DFT results

According to PET-OMAD-S+D3(BJ) (machine-learned potential), trigonal In4 S2 Se1 Te1 [No. 156] has a G_VRH of 13.12 GPa, an aggregate Young's modulus Y (VRH) of 34.96 GPa, a c11 of 65.28 GPa, a c12 of 27.82 GPa, a c13 of 20.52 GPa and a c33 of 49.89 GPa.
At the GW (G₀W₀@PBE) level, rhombohedral Al1 Ga2 In1 O6 [No. 146] shows a theoretical bandgap of 4.47 eV.